Relaxed structures from a DFT study of these cases:
- a Si dangling bond (backed by three O) with added OH near the interface of SiO2 on Si0.5Ge0.5(001) strained to Si
- a Si dangling bond (backed by three O) near the interface of SiO2 on Si0.5Ge0.5(001) strained to Si

They can include metastable forms and reference structures, such as a clean host or a free molecule. Learned potentials proposed many of the starting structures, and made any amorphous part.

A periodic cell (Ge44H6O70Si89), relaxed in r2SCAN:
209
Lattice="10.8886 0 0 0 10.8886 0 0.5626 0.159 30.5215" pbc="T T T"
O 2.865 8.16 0.137
O 8.379 2.669 0.251
Si 4.404 4.151 0.635
Si 1.692 7.086 0.59
Si 3.936 9.323 0.626
Si 1.327 1.239 0.707
Si 9.146 9.108 0.747
Si 7.283 1.544 0.764
Si 9.45 3.782 0.837
Si 7.507 7.353 0.759
Si 2.8 5.394 1.869
Ge 5.623 8.23 1.94
Si 8.318 5.497 1.995
Ge 0.143 8.234 1.968
Si 2.815 10.878 2.008
Ge 5.726 2.804 2.054
Si 8.28 10.823 2.118
Ge 0.105 2.627 2.174
Ge 4.207 6.765 3.306
Ge 4.223 1.39 3.362
Si 1.534 4.08 3.394
Ge 9.716 6.792 3.43
Si 1.494 9.554 3.435
Si 7.027 4.163 3.477
Si 6.88 9.553 3.484
Ge 9.62 1.265 3.563
Si 2.88 8.175 4.745
Si 2.89 2.766 4.791
Ge 5.559 5.436 4.833
Si 8.308 8.192 4.796
Si 8.325 2.766 4.86
Ge 0.174 5.395 4.852
Ge 0.147 10.81 4.933
Ge 5.535 10.898 4.873
Ge 1.552 1.383 6.228
Si 4.197 4.085 6.239
Ge 1.572 6.816 6.216
Ge 6.977 6.825 6.226
Si 4.158 9.511 6.222
Ge 6.966 1.395 6.251
Si 9.668 4.068 6.263
Si 9.614 9.485 6.276
Si 2.873 5.423 7.646
Si 8.303 5.409 7.623
Ge 0.152 8.168 7.644
Ge 5.58 8.215 7.637
Si 2.842 10.854 7.631
Si 8.292 10.866 7.648
Ge 0.164 2.744 7.67
Ge 5.587 2.774 7.661
Ge 4.183 1.358 9.02
Ge 9.652 6.767 9.036
Ge 9.638 1.349 9.07
Si 1.551 4.083 9.059
Si 6.987 4.096 9.064
Ge 4.208 6.809 9.064
Si 1.513 9.529 9.051
Si 6.952 9.55 9.058
Si 8.303 8.171 10.399
Si 2.89 2.746 10.451
Si 8.308 2.756 10.476
Ge 5.606 5.42 10.477
Ge 11.036 5.383 10.459
Si 2.857 8.21 10.456
Ge 11.027 10.843 10.482
Ge 5.554 10.893 10.453
Si 9.598 9.481 11.823
Ge 1.564 1.359 11.86
Ge 6.917 1.405 11.88
Si 4.225 4.072 11.873
Si 9.666 4.067 11.889
Ge 1.543 6.781 11.851
Ge 7.01 6.817 11.874
Si 4.173 9.572 11.862
Ge 10.961 8.117 13.216
Ge 5.589 8.247 13.206
Si 8.221 10.806 13.179
Ge 11.072 2.728 13.271
Si 2.912 5.414 13.26
Si 8.345 5.417 13.292
Si 2.868 10.889 13.328
Ge 5.564 2.795 13.38
Ge 9.606 1.247 14.508
Ge 4.272 6.85 14.63
Si 1.461 9.443 14.561
Si 1.595 4.076 14.661
Si 7.024 4.148 14.749
Si 6.918 9.54 14.679
Ge 4.175 1.395 14.831
Ge 9.646 6.779 14.768
Si 10.938 10.72 15.867
Si 8.378 2.658 15.972
Si 2.806 8.167 15.972
Ge 11.132 5.384 16.101
Ge 5.82 5.71 16.127
Si 8.27 8.237 16.088
Si 3.026 2.994 16.227
Ge 5.62 10.886 16.187
O 1.086 0.888 16.571
Si 10.084 3.604 17.255
Si 7.321 1.164 17.428
Si 4.239 4.599 17.366
Si 1.836 6.579 17.4
Si 3.98 9.599 17.368
Si 9.445 9.752 17.379
Si 0.809 1.996 17.722
O 2.303 2.65 17.718
Ge 6.95 7.181 17.782
O 3.075 5.634 17.917
O 8.417 10.928 17.923
H 3.064 10.551 18.058
O 5.023 3.971 18.648
H 9.657 3.994 18.61
O 6.819 2.007 18.735
O 1.123 7.209 18.723
O 10.005 8.96 18.706
Si 5.343 8.55 18.897
O 11.228 1.185 19.043
Si 6.335 3.403 19.395
O 7.558 4.477 19.43
O 9.61 6.412 19.475
Si 10.651 7.668 19.455
Si 8.026 6.03 19.659
O 5.947 9.843 19.739
O 4.762 7.525 20.051
Si 10.944 1.228 20.631
O 5.87 3.106 20.899
O 11.062 8.133 20.949
O 9.354 1.172 20.998
O 0.692 2.604 21.156
O 7.758 6.335 21.247
Si 5.658 10.404 21.236
O 4.666 0.787 21.302
O 0.725 10.773 21.262
O 3.278 2.971 21.521
Si 4.734 2.343 21.75
Si 4.575 7.667 21.659
O 1.609 4.969 21.889
Si 10.956 9.435 21.904
O 7.059 10.889 21.852
O 3.048 7.278 22.019
Si 8.615 0.252 22.123
Si 1.797 3.35 22.059
O 4.952 9.196 22.069
O 9.374 9.711 22.155
O 5.531 6.665 22.482
Si 7.032 6.109 22.684
Si 2.334 6.071 22.826
O 7.012 4.547 23.137
O 5.227 2.523 23.286
O 0.806 9.155 23.305
O 8.754 0.97 23.556
O 1.52 2.831 23.561
O 3.479 5.244 23.619
O 1.326 6.671 23.93
O 7.718 6.963 23.878
Si 6.227 3.504 24.109
H 1.977 3.222 24.312
Si 0.672 8.046 24.47
O 10.022 7.756 24.78
Si 8.111 1.212 25.01
O 7.227 2.567 24.963
O 5.364 4.377 25.165
Si 3.936 5.121 25.154
Si 8.587 7.215 25.219
O 7.2 10.806 25.426
H 3.581 10.638 25.73
O 2.775 4.2 25.82
O 4.059 6.581 25.824
O 1.386 8.564 25.803
O 9.34 1.436 26.034
O 8.731 5.81 26.029
O 7.944 8.356 26.185
O 5.426 8.859 26.203
O 2.845 10.748 26.336
Si 6.888 9.56 26.426
O 0.777 2.7 26.666
Si 4.555 7.669 26.917
Si 2.148 9.419 26.942
Si 2.059 3.568 27.124
Si 10.181 2.238 27.152
O 9.376 3.611 27.499
Si 8.989 5.19 27.505
O 3.262 8.396 27.566
O 3.143 2.64 27.871
O 5.308 4.177 27.923
O 6.923 10.177 27.929
O 5.445 6.858 28.01
O 1.091 9.941 28.043
O 1.648 4.794 28.084
O 5.418 1.474 28.244
O 10.204 6.04 28.194
O 10.377 1.192 28.382
O 7.627 5.363 28.351
Si 4.6 2.839 28.527
Si 6.041 5.468 28.601
Si 6.171 0.246 28.998
Si 0.602 5.542 29.056
Si 11.044 10.765 29.071
O 9.928 9.757 29.693
O 1.415 6.737 29.785
O 5.102 10.232 29.819
H 7.769 7.284 29.85
O 7.26 0.919 29.978
O 4.47 3.131 30.117
O 10.929 4.473 30.12
H 2.465 2.315 30.247
O 5.757 5.408 30.204
O 0.996 0.325 30.373

A periodic cell (Ge44H6O70Si89), relaxed in r2SCAN:
209
Lattice="10.8886 0 0 0 10.8886 0 0.5626 0.159 30.5215" pbc="T T T"
O 2.853 8.152 0.133
O 8.367 2.658 0.251
Si 4.378 4.14 0.621
Si 1.681 7.077 0.585
Si 3.925 9.312 0.624
Si 1.296 1.227 0.703
Si 9.119 9.092 0.743
Si 7.27 1.533 0.758
Si 9.434 3.775 0.84
Si 7.484 7.338 0.757
Si 2.788 5.39 1.866
Ge 5.607 8.222 1.942
Ge 5.701 2.789 2.037
Si 8.297 5.487 1.993
Ge 0.123 8.223 1.957
Si 2.797 10.87 1.996
Si 8.265 10.813 2.114
Ge 0.096 2.628 2.174
Ge 4.192 6.759 3.305
Ge 4.202 1.381 3.354
Si 1.522 4.079 3.393
Ge 9.698 6.785 3.424
Si 1.475 9.546 3.423
Si 7.002 4.151 3.464
Si 6.865 9.547 3.482
Ge 9.608 1.258 3.554
Si 2.862 8.171 4.739
Si 2.876 2.761 4.786
Si 8.307 2.759 4.848
Ge 0.159 5.392 4.848
Ge 5.544 5.428 4.828
Si 8.294 8.187 4.791
Ge 0.133 10.803 4.925
Ge 5.518 10.894 4.867
Ge 1.536 1.379 6.221
Ge 6.95 1.391 6.244
Si 4.182 4.08 6.234
Ge 1.556 6.814 6.212
Ge 6.962 6.82 6.219
Si 4.141 9.507 6.215
Si 9.65 4.063 6.252
Si 9.599 9.481 6.27
Si 2.858 5.421 7.639
Si 8.289 5.406 7.616
Ge 5.565 8.211 7.629
Ge 11.026 8.167 7.64
Si 2.827 10.851 7.624
Si 8.278 10.864 7.64
Ge 0.148 2.741 7.661
Ge 5.574 2.771 7.655
Ge 4.169 1.356 9.012
Ge 9.637 6.764 9.029
Si 1.498 9.528 9.045
Si 6.937 9.548 9.05
Ge 9.623 1.347 9.062
Si 1.535 4.081 9.051
Si 6.973 4.095 9.057
Ge 4.193 6.807 9.056
Si 2.876 2.745 10.443
Si 2.844 8.21 10.448
Si 8.289 8.17 10.391
Ge 5.541 10.893 10.445
Si 8.295 2.756 10.469
Ge 5.593 5.419 10.47
Ge 11.023 5.383 10.452
Ge 11.013 10.844 10.475
Ge 1.53 6.782 11.842
Si 9.584 9.482 11.815
Ge 1.55 1.36 11.852
Ge 6.903 1.406 11.872
Si 4.211 4.072 11.865
Si 9.652 4.068 11.882
Ge 6.996 6.818 11.867
Si 4.159 9.573 11.854
Ge 10.95 8.12 13.207
Ge 5.577 8.25 13.198
Si 8.208 10.808 13.171
Ge 11.059 2.731 13.263
Si 2.901 5.417 13.251
Si 8.332 5.419 13.284
Si 2.855 10.891 13.32
Ge 5.552 2.797 13.372
Ge 9.592 1.251 14.5
Ge 4.261 6.853 14.622
Si 1.449 9.446 14.552
Si 1.583 4.081 14.651
Si 7.01 4.153 14.742
Si 6.904 9.545 14.672
Ge 4.164 1.397 14.823
Ge 9.634 6.783 14.758
Si 10.927 10.726 15.857
Si 8.364 2.662 15.965
Si 2.795 8.171 15.964
Ge 11.121 5.39 16.091
Ge 5.811 5.718 16.12
Si 8.261 8.243 16.077
Si 3.017 3.001 16.214
Ge 5.606 10.889 16.183
O 1.077 0.895 16.558
Si 10.072 3.611 17.242
Si 7.308 1.17 17.424
Si 4.229 4.605 17.355
Si 1.825 6.583 17.391
Si 3.968 9.598 17.365
Si 9.434 9.759 17.367
Si 0.8 2.006 17.707
O 2.294 2.658 17.704
Ge 6.945 7.191 17.774
O 3.064 5.638 17.907
O 8.406 10.933 17.914
H 3.049 10.55 18.052
O 5.014 3.973 18.635
H 9.65 3.999 18.599
O 6.809 2.012 18.732
O 1.114 7.215 18.713
O 9.996 8.966 18.692
Si 5.342 8.561 18.895
O 11.217 1.201 19.03
Si 6.327 3.413 19.386
O 7.551 4.486 19.41
Si 10.643 7.676 19.445
O 9.603 6.42 19.467
Si 8.019 6.036 19.651
O 5.934 9.868 19.722
O 4.791 7.53 20.057
Si 10.938 1.253 20.619
O 5.863 3.132 20.892
O 11.054 8.151 20.935
O 9.348 1.205 20.988
O 0.69 2.632 21.135
O 7.752 6.333 21.239
Si 5.647 10.434 21.22
O 0.713 10.795 21.246
O 4.654 0.815 21.28
O 3.272 3.004 21.517
Si 4.726 2.367 21.743
Si 4.592 7.689 21.663
O 7.05 10.926 21.826
O 1.598 4.999 21.897
Si 10.942 9.456 21.885
O 3.065 7.289 22.008
Si 8.605 0.277 22.104
Si 1.787 3.377 22.05
O 4.952 9.225 22.055
O 9.359 9.733 22.127
O 5.552 6.707 22.508
Si 7.047 6.128 22.691
Si 2.346 6.094 22.826
O 7.009 4.569 23.155
O 5.223 2.545 23.276
O 0.787 9.18 23.285
O 8.743 0.986 23.542
O 1.499 2.849 23.547
O 3.485 5.251 23.612
O 1.37 6.718 23.946
O 7.775 6.978 23.863
Si 6.22 3.514 24.111
H 1.974 3.225 24.295
Si 0.705 8.093 24.473
O 10.071 7.761 24.825
Si 8.099 1.212 24.997
O 7.217 2.57 24.963
O 5.351 4.378 25.173
Si 3.927 5.128 25.15
Si 8.621 7.225 25.221
O 7.201 10.801 25.412
O 2.755 4.21 25.81
O 4.031 6.58 25.834
O 1.434 8.671 25.773
O 9.331 1.43 26.022
O 8.739 5.81 26.022
O 7.975 8.367 26.181
O 5.458 8.814 26.191
O 2.883 10.776 26.338
Si 6.891 9.552 26.409
O 0.774 2.68 26.658
H 3.043 0.661 26.888
Si 4.551 7.672 26.913
Si 2.17 9.47 26.963
Si 10.17 2.222 27.142
Si 2.049 3.558 27.105
O 9.375 3.599 27.492
Si 8.989 5.18 27.493
O 3.274 8.423 27.567
O 3.151 2.581 27.797
O 5.301 4.16 27.914
O 6.919 10.173 27.914
O 5.423 6.841 28.013
O 1.663 4.747 28.116
O 1.101 9.915 28.1
O 10.216 6.017 28.179
O 5.393 1.453 28.253
O 7.621 5.351 28.335
O 10.373 1.173 28.368
Si 4.589 2.829 28.514
Si 6.034 5.457 28.591
Si 6.169 0.226 28.992
Si 0.602 5.521 29.058
Si 11.013 10.745 29.084
O 9.886 9.739 29.685
O 1.415 6.719 29.776
H 7.743 7.271 29.847
O 5.1 10.213 29.815
O 7.254 0.912 29.967
O 4.404 3.14 30.093
O 10.913 4.466 30.125
H 2.418 2.265 30.198
O 5.754 5.382 30.194
O 0.923 0.313 30.411

A periodic cell (Ge44H6O70Si89), relaxed in r2SCAN:
209
Lattice="10.8886 0 0 0 10.8886 0 0.5626 0.159 30.5215" pbc="T T T"
O 2.869 8.14 0.119
O 8.384 2.65 0.238
Si 4.405 4.132 0.625
Si 1.696 7.067 0.575
Si 3.941 9.302 0.609
Si 1.328 1.221 0.697
Si 7.288 1.523 0.747
Si 7.51 7.331 0.746
Si 9.149 9.087 0.731
Si 9.453 3.763 0.828
Si 2.803 5.377 1.859
Ge 5.627 8.21 1.927
Ge 5.73 2.782 2.038
Si 8.32 5.478 1.984
Ge 0.146 8.214 1.954
Si 2.82 10.858 1.992
Si 8.285 10.802 2.103
Ge 0.111 2.612 2.165
Ge 4.226 1.37 3.348
Ge 4.212 6.746 3.294
Si 1.539 4.063 3.385
Ge 9.721 6.773 3.418
Si 1.499 9.534 3.421
Ge 9.625 1.244 3.549
Si 7.03 4.141 3.464
Si 6.886 9.533 3.47
Si 2.885 8.156 4.733
Si 2.896 2.746 4.779
Si 8.33 2.745 4.847
Ge 0.179 5.377 4.842
Ge 5.563 5.416 4.821
Si 8.313 8.173 4.784
Ge 0.153 10.79 4.92
Ge 5.54 10.879 4.859
Ge 1.557 1.363 6.216
Ge 6.971 1.375 6.239
Si 4.203 4.065 6.228
Ge 1.578 6.797 6.205
Ge 6.982 6.805 6.213
Si 4.164 9.492 6.209
Si 9.673 4.048 6.25
Si 9.62 9.465 6.263
Ge 5.593 2.754 7.649
Si 2.878 5.404 7.634
Si 8.309 5.389 7.612
Ge 0.158 8.15 7.633
Ge 5.586 8.195 7.625
Si 2.848 10.834 7.619
Si 8.298 10.847 7.636
Ge 0.17 2.724 7.658
Ge 4.19 1.338 9.008
Si 1.557 4.063 9.048
Ge 9.659 6.746 9.024
Si 1.52 9.509 9.04
Si 6.958 9.53 9.046
Ge 9.644 1.329 9.058
Si 6.993 4.077 9.053
Ge 4.214 6.79 9.052
Si 2.898 2.726 10.44
Ge 11.043 5.364 10.449
Si 2.864 8.19 10.445
Si 8.31 8.151 10.388
Ge 5.562 10.873 10.442
Si 8.315 2.736 10.465
Ge 5.613 5.401 10.466
Ge 11.034 10.824 10.471
Ge 1.572 1.339 11.848
Ge 1.55 6.762 11.84
Si 9.606 9.461 11.812
Ge 6.924 1.384 11.869
Si 9.673 4.047 11.879
Si 4.232 4.053 11.862
Ge 7.018 6.797 11.863
Si 4.18 9.552 11.852
Si 2.92 5.394 13.25
Ge 10.968 8.098 13.206
Ge 5.598 8.227 13.197
Si 8.23 10.785 13.169
Ge 11.081 2.708 13.261
Si 8.352 5.397 13.282
Si 2.875 10.87 13.318
Ge 5.572 2.777 13.368
Ge 9.617 1.225 14.498
Ge 4.28 6.83 14.621
Si 1.469 9.424 14.551
Si 1.604 4.057 14.651
Si 7.032 4.128 14.739
Si 6.928 9.519 14.669
Ge 4.184 1.377 14.818
Ge 9.653 6.758 14.759
Si 10.946 10.698 15.86
Si 8.389 2.637 15.96
Si 2.814 8.148 15.962
Ge 11.14 5.364 16.092
Ge 5.829 5.688 16.119
Si 8.278 8.214 16.082
Si 3.035 2.975 16.216
Ge 5.631 10.87 16.172
O 1.092 0.866 16.569
Si 10.092 3.583 17.247
Si 7.331 1.145 17.416
Si 4.247 4.579 17.358
Si 1.843 6.56 17.392
Si 3.989 9.585 17.351
Si 9.453 9.729 17.372
Si 0.819 1.977 17.718
O 2.312 2.631 17.707
Ge 6.956 7.16 17.775
O 3.081 5.612 17.907
O 8.427 10.907 17.913
H 3.074 10.536 18.042
O 5.03 3.952 18.642
H 9.657 3.975 18.599
O 6.829 1.99 18.721
O 1.129 7.187 18.716
O 10.014 8.941 18.703
Si 5.346 8.532 18.88
O 0.362 1.173 19.047
Si 6.342 3.382 19.388
O 7.562 4.459 19.431
Si 10.657 7.645 19.449
O 9.615 6.39 19.466
Si 8.031 6.011 19.658
O 5.954 9.816 19.732
O 4.744 7.504 20.019
Si 10.951 1.189 20.631
O 5.878 3.073 20.889
O 11.066 8.1 20.948
O 9.357 1.122 20.977
O 0.689 2.553 21.197
O 7.771 6.32 21.248
Si 5.662 10.366 21.234
O 4.678 0.754 21.302
O 0.735 10.734 21.258
O 3.285 2.935 21.496
Si 4.561 7.631 21.628
Si 4.743 2.312 21.742
O 1.602 4.916 21.919
Si 10.966 9.399 21.906
O 7.067 10.838 21.854
O 3.037 7.23 21.988
O 4.945 9.154 22.049
Si 8.621 0.215 22.116
Si 1.814 3.299 22.072
O 9.389 9.679 22.169
O 5.516 6.616 22.433
Si 7.018 6.084 22.671
Si 2.346 6.031 22.825
O 7.014 4.522 23.124
O 5.226 2.508 23.278
O 0.827 9.122 23.306
O 8.766 0.962 23.535
O 1.601 2.763 23.584
O 3.499 5.211 23.611
O 1.362 6.64 23.944
O 7.652 6.945 23.889
Si 6.23 3.483 24.101
H 2.019 3.233 24.315
Si 0.659 7.998 24.457
O 10 7.677 24.666
Si 8.122 1.195 24.991
O 7.236 2.549 24.951
O 5.375 4.358 25.163
Si 3.947 5.101 25.15
Si 8.576 7.192 25.194
O 7.227 10.785 25.405
H 2.383 0.325 25.583
O 2.779 4.177 25.809
O 4.047 6.56 25.82
O 1.276 8.514 25.84
O 9.356 1.425 26.012
O 8.73 5.793 26.015
O 8.007 8.36 26.172
O 5.487 8.792 26.17
O 2.881 10.627 26.156
Si 6.913 9.539 26.404
O 0.792 2.66 26.651
Si 4.564 7.665 26.89
Si 2.123 9.402 26.893
Si 10.183 2.222 27.141
Si 2.06 3.552 27.115
O 9.39 3.601 27.485
Si 8.984 5.178 27.492
O 3.281 8.436 27.512
O 3.139 2.616 27.86
O 5.294 4.163 27.913
O 6.929 10.163 27.906
O 5.416 6.842 28.01
O 1.111 9.947 28.034
O 1.632 4.776 28.065
O 5.42 1.46 28.241
O 10.193 6.029 28.191
O 7.614 5.344 28.328
O 10.374 1.176 28.371
Si 4.598 2.82 28.519
Si 6.028 5.455 28.589
Si 6.178 0.225 28.979
Si 0.595 5.528 29.045
Si 11.046 10.75 29.061
O 9.935 9.732 29.675
O 1.419 6.718 29.767
H 7.771 7.259 29.837
O 5.112 10.209 29.803
O 7.269 0.896 29.961
O 4.461 3.116 30.108
O 10.931 4.458 30.111
H 2.462 2.289 30.228
O 5.76 5.388 30.194
O 0.982 0.312 30.372

A periodic cell (Ge44H6O70Si89), relaxed in HSE06:
209
Lattice="10.8886 0 0 0 10.8886 0 0.5626 0.159 30.5215" pbc="T T T"
O 2.873 8.144 0.157
O 8.376 2.66 0.278
Si 4.396 4.148 0.63
Si 1.701 7.071 0.603
Si 3.942 9.303 0.646
Si 1.316 1.208 0.716
Si 7.283 1.531 0.774
Si 7.509 7.335 0.783
Si 9.142 9.093 0.757
Si 9.445 3.771 0.863
Si 2.812 5.393 1.884
Ge 5.709 2.785 2.048
Si 8.311 5.482 2.018
Ge 0.14 8.217 1.973
Ge 5.628 8.215 1.959
Si 2.804 10.851 2.018
Si 8.279 10.809 2.125
Ge 0.117 2.619 2.182
Ge 4.21 6.757 3.323
Ge 4.21 1.375 3.364
Si 1.542 4.074 3.401
Ge 9.714 6.781 3.441
Si 1.488 9.534 3.445
Si 7.012 4.145 3.478
Si 6.883 9.544 3.494
Ge 9.623 1.254 3.564
Si 2.889 2.757 4.796
Ge 5.556 5.423 4.842
Si 2.877 8.165 4.755
Si 8.308 8.185 4.801
Si 8.32 2.755 4.855
Ge 0.176 5.384 4.856
Ge 0.144 10.797 4.938
Ge 5.53 10.89 4.875
Ge 1.549 1.374 6.23
Si 4.192 4.075 6.245
Ge 1.571 6.805 6.223
Ge 6.976 6.816 6.229
Si 4.154 9.503 6.224
Ge 6.964 1.385 6.251
Si 9.662 4.058 6.258
Si 9.608 9.476 6.28
Si 2.871 5.413 7.649
Si 8.303 5.399 7.621
Ge 0.149 8.161 7.644
Ge 5.577 8.207 7.636
Si 2.84 10.845 7.631
Si 8.288 10.858 7.648
Ge 0.158 2.736 7.667
Ge 5.587 2.766 7.66
Ge 4.181 1.352 9.017
Ge 9.649 6.759 9.033
Si 1.51 9.522 9.047
Ge 9.632 1.344 9.068
Si 1.546 4.074 9.056
Si 6.987 4.09 9.06
Ge 4.204 6.804 9.063
Si 6.949 9.543 9.055
Si 2.887 2.741 10.444
Si 8.299 8.166 10.392
Ge 5.553 10.888 10.449
Si 8.304 2.752 10.472
Ge 5.606 5.414 10.471
Ge 11.035 5.379 10.455
Si 2.853 8.207 10.451
Ge 11.024 10.838 10.476
Ge 1.54 6.779 11.847
Si 9.594 9.477 11.813
Ge 1.562 1.353 11.852
Ge 6.913 1.402 11.878
Si 4.221 4.068 11.862
Si 9.66 4.065 11.88
Ge 7.007 6.814 11.867
Si 4.165 9.571 11.854
Si 2.914 5.41 13.248
Ge 10.957 8.119 13.209
Ge 5.582 8.245 13.194
Si 8.22 10.798 13.169
Ge 11.068 2.727 13.256
Si 8.34 5.414 13.281
Si 2.865 10.885 13.321
Ge 5.556 2.793 13.372
Ge 9.605 1.246 14.494
Si 1.593 4.075 14.639
Ge 4.268 6.849 14.62
Si 1.46 9.445 14.556
Si 7.017 4.15 14.736
Si 6.909 9.538 14.665
Ge 4.168 1.391 14.823
Ge 9.637 6.78 14.755
Si 8.37 2.657 15.948
Si 10.933 10.721 15.856
Si 2.804 8.165 15.964
Ge 11.131 5.384 16.072
Ge 5.82 5.716 16.116
Si 8.254 8.232 16.072
Si 3.014 2.996 16.208
Ge 5.615 10.881 16.177
O 1.072 0.875 16.586
Si 10.076 3.609 17.219
Si 4.231 4.599 17.344
Si 9.431 9.749 17.349
Si 7.317 1.168 17.41
Si 1.83 6.574 17.382
Si 3.98 9.592 17.363
Si 0.798 2.007 17.71
O 2.289 2.658 17.692
Ge 6.947 7.182 17.779
O 3.069 5.632 17.894
O 8.414 10.93 17.893
H 3.063 10.546 18.044
O 5.025 3.969 18.616
H 9.64 4.015 18.566
O 6.819 2.018 18.709
O 1.108 7.201 18.697
O 9.996 8.948 18.663
Si 5.345 8.557 18.901
O 11.214 1.238 19.048
Si 6.329 3.408 19.375
O 7.552 4.48 19.416
Si 10.644 7.672 19.43
O 9.604 6.418 19.474
Si 8.025 6.026 19.659
O 5.933 9.861 19.727
O 4.791 7.532 20.062
Si 10.939 1.265 20.634
O 5.852 3.117 20.874
O 11.063 8.165 20.909
O 9.353 1.21 21.008
O 0.688 2.635 21.168
O 7.763 6.317 21.247
Si 5.653 10.426 21.224
O 0.716 10.802 21.242
O 4.66 0.804 21.286
O 3.271 2.987 21.53
Si 4.727 2.356 21.739
Si 4.602 7.687 21.668
O 7.058 10.913 21.823
O 1.612 4.992 21.92
Si 10.948 9.459 21.87
O 3.081 7.278 22.015
Si 8.61 0.268 22.109
Si 1.795 3.372 22.073
O 4.958 9.22 22.06
O 9.368 9.73 22.114
O 5.571 6.714 22.508
Si 7.059 6.123 22.697
Si 2.357 6.094 22.839
O 7.004 4.569 23.163
O 5.235 2.537 23.265
O 0.79 9.176 23.268
O 8.744 0.956 23.554
O 1.514 2.847 23.569
O 3.492 5.257 23.631
O 1.377 6.726 23.946
O 7.791 6.964 23.872
Si 6.221 3.504 24.109
H 1.974 3.237 24.316
Si 0.709 8.101 24.463
O 10.078 7.771 24.819
Si 8.106 1.209 25.005
O 7.223 2.562 24.951
O 5.344 4.347 25.177
Si 3.936 5.12 25.164
Si 8.636 7.231 25.225
O 7.21 10.808 25.443
O 2.754 4.221 25.828
O 4.064 6.567 25.846
O 1.435 8.686 25.76
O 9.342 1.447 26.017
O 8.769 5.825 26.036
O 7.986 8.375 26.178
O 5.474 8.808 26.215
O 2.898 10.77 26.337
Si 6.902 9.553 26.428
O 0.787 2.678 26.68
H 3.058 0.653 26.884
Si 4.563 7.665 26.924
Si 2.175 9.468 26.954
Si 10.179 2.225 27.146
Si 2.06 3.56 27.123
O 9.39 3.605 27.496
Si 9.008 5.186 27.502
O 3.274 8.414 27.553
O 3.171 2.592 27.806
O 5.334 4.154 27.929
O 6.92 10.171 27.933
O 5.423 6.835 28.032
O 1.669 4.736 28.141
O 1.109 9.917 28.089
O 10.234 6.013 28.198
O 5.4 1.454 28.288
O 7.637 5.365 28.335
O 10.373 1.16 28.36
Si 4.605 2.835 28.53
Si 6.053 5.456 28.602
Si 6.18 0.225 29.016
Si 0.614 5.516 29.08
Si 11.026 10.742 29.081
O 9.912 9.735 29.7
O 1.436 6.704 29.8
O 5.119 10.215 29.847
H 7.775 7.255 29.876
O 7.268 0.91 29.985
O 4.406 3.164 30.1
H 2.484 2.239 30.234
O 10.915 4.474 30.15
O 5.782 5.379 30.205
O 0.944 0.322 30.395
